Q: What does r2SCAN+D3(BJ) give for YSF in Pnma (-1% biaxial strain in the (001) plane)?
A: The energy relative to the unstrained cell is 1.506 meV/atom and the mean in-plane stress, positive in tension is -1.235 GPa.